Computed values

At the GGA-PBE level, a (100)-oriented surface of intermetallic Cu₂MnSn (Ama2) (6.4 Å film) (remark: not the ground state) shows a N(E) within ~0.2 eV of E_F of 0.728 states/eV per atom, a spin polarisation near the Fermi level of -28.47 % and a max. atomic spin moment m_s of 3.826 Bohr magnetons.